Computed values

At the r²SCAN-D4//ωB97X-D3(BJ) level, the reactant complex of the gas-phase protolysis Rh(acac)(cod) + N2H4 → Rh(NH2NH)(cod) + Hacac (singlet; Hacac: acetylacetone (enol), acac: acetylacetonate, cod: 1,5-cyclooctadiene) (remark: not checked against measurements) shows an enthalpy at 298 K relative to the separated reactants of -28.9 kJ/mol.
At the LAK on r²SCAN geometries level, a Ga atom (with a share of the trapped electrons; neighbours O at 1.83, 1.87 and 1.93 Å; nearest metal Zn at 2.74 Å; 1.57 Å from the defect) at an O vacancy (charge 0; the missing O was bonded to 1 In, 1 Ga and 2 Zn; nearest metals Ga at 1.6 Å, In at 1.7 Å, Zn at 2.4 Å, Zn at 2.5 Å and Zn at 3.5 Å) in amorphous indium gallium zinc oxide with an atomic ratio of In:Ga:Zn = 4:1:1 (remark: such values missed their lab check; a learned potential made the glass; the sign means little, as η is near 1) shows a quadrupole coupling C_Q of ⁷¹Ga of -17.0 MHz and a field-gradient asymmetry η of 0.95.
According to ωB97M-V/SMD//B3LYP-D4 with no outer waters, [Cu(C$_{2}$H$_{2}$N$_{3}$)(H$_{2}$O)](aq) (linear, singlet, ligand bound by 1 ring N; ligand, in any protonation state: 1,2,3-triazole) has an intrinsic atomic orbital charge on Cu of 0.71 e, an intrinsic atomic orbital charge on the 1,2,3-triazole ligand of -0.81 e, an intrinsic atomic orbital charge on the water ligand of 0.11 e and an intrinsic atomic orbital charge on the most positive H of 0.447 e.
At the DFT-r2SCAN level, an ordered alloy with In on 1 of 16 Si sites in Si [Fd-3m] (neutral Si15In cell of symmetry F-43m, in tension along [111], other stresses relaxed) shows a distance between the Si-Si neighbours that the load stretches most (at 12.5% tensile strain) of 2.670 Å, a distance between the Si-Si neighbours that the load stretches most (at 15% tensile strain) of 2.759 Å, a distance between the Si-Si neighbours that the load stretches most (at 17.5% tensile strain) of 2.886 Å, a distance between the Si-Si neighbours that the load stretches most (at 18.8% tensile strain) of 2.937 Å and a distance between the Si-Si neighbours that the load stretches most (at 20% tensile strain) of 3.021 Å.
At the PBE0-D3(BJ)//ωB97X-D3(BJ) level, the gas-phase reaction Ti(N(CH3)2)4 + C6H5OH → Ti(OC6H5)(N(CH3)2)3 + HN(CH3)2 (second reactant: a molecular model of a phenolic hydroxyl; surface modeled: an oxidised carbon mask, or a resist) (remark: not checked against measurements) shows an activation enthalpy at 298 K (from separated reactants, singlet path) of -25.8 kJ/mol.
At the r²SCAN with a full core hole level, an O atom (neighbours Ga at 1.89 Å (which has 4 O), Ga at 1.90 Å (5 O), In at 2.08 Å (6 O)) in amorphous InGaZnO4 (defect-free, quenched sample 2, 1 eV broadening, energy scale calibrated to ZnO's measured peak) (remark: not checked against measurements; a learned potential made the glass) shows a peak cross-section of the O K-edge absorption (1st of 3 peaks) of 1.28 Mb, a peak cross-section of the O K-edge absorption (2nd of 3 peaks) of 0.59 Mb and a peak cross-section of the O K-edge absorption (3rd of 3 peaks) of 0.88 Mb.
At the harmonic transition-state theory on rev-vdW-DF2 level, the reaction N2* → 2 N* on Si-terminated tetragonal MoSi2(112) precovered with 16.9 Si per nm² (surface cell area 1.24 nm²) (remark: this method missed its lab check on clean surfaces' barriers; the surface itself rearranges; the layer rearranges into a lower form than its reference; the layer has a lower arrangement that the search missed; counts from the reactant's rearranged layer) shows a log10 of the forward rate constant in s⁻¹ (200 °C) of 3.3, a log10 of the forward rate constant in s⁻¹ (300 °C) of 4.3, a log10 of the forward rate constant in s⁻¹ (400 °C) of 5.0 and a log10 of the backward rate constant in s⁻¹ (300 °C, per site at unit coverages) of -3.8.
According to LAK on r²SCAN geometries, an O atom (bonded to 1 In, 1 Ga and 1 Zn at 1.86 to 2.15 Å) in amorphous indium gallium zinc oxide with an atomic ratio of In:Ga:Zn = 1:2:1 (melt-quench model no. 1, without defects) (remark: such values missed their lab check; a learned potential made the glass) has a quadrupole coupling C_Q of ¹⁷O of 5.43 MHz.